DFT results

vdW-DF-cx predicts that Zn<sub>4</sub>HgSeTe<sub>4</sub> (#1) (+0.8% (001) biaxial strain) has a m<sub>h</sub>* (harmonic average over directions) of 0.154 m0. r²SCAN predicts that Li<sub>2</sub>BaSiO<sub>4</sub> (#121) (-2% (100) biaxial strain) (remark: doubtful) has a m<sub>h</sub>* (harmonic average over directions) of 1.204 m0. HSE06 predicts that Pb2Sn2HgS5 (Cm) (+0.5% biaxial strain in the (001) plane) (remark: doubtful) has a m<sub>h</sub>* (harmonic average over directions) of 0.366 m0. WC predicts that NaIrS<sub>2</sub> (#164) has a m<sub>h</sub>* (harmonic average over directions) of 0.893 m0.